We ran DFT-PBE on SiSn (F-43m) and found that its theoretical band gap is 0.53 eV.

Measurements on Al0.25Ga0.25In0.5P (alloy, F-43m) find a band gap of 2.25 eV (disordered alloy, at direct-indirect crossover composition). We ran HSE06@PBE on In2GaAlP4 (No. 156) (P3m1 atomic arrangement with 20% mixed pairs) and found that its theoretical band gap is 1.40 eV.

We ran DFT-PBEsol on HfCrN (No. 65) (+3.38% shear, axes [100] and [001]) and found that its theoretical band gap is 0.00 eV.

When W5S6Se4 (No. 8) (-1.6% isotropic strain within the (001) plane) is calculated with HSE06@PBE, the theoretical band gap is 1.40 eV.

We ran HSE06@PBE on CdHgBr2I2 (No. 115) (+3% isotropic strain within the (001) plane) and found that its theoretical band gap is 2.09 eV.

In experiments on unstrained Te (P3121), the band gap is 0.33 eV (0 K). We ran WC on t-tellurium (-0.8% [11-20] uniaxial strain) and found that its theoretical band gap is 0.00 eV.

When SnGeSi4N8 (No. 6) is calculated with revPBE, the theoretical band gap is 2.83 eV.

When ZnSiP2 (chalcopyrite, I-42d) is measured, the band gap is 2.05 eV (single crystal, 298 K, approximate value). We ran PBE+U on ZnSiP2 (zinc silicon phosphide) (No. 25) and found that its theoretical band gap is 0.82 eV.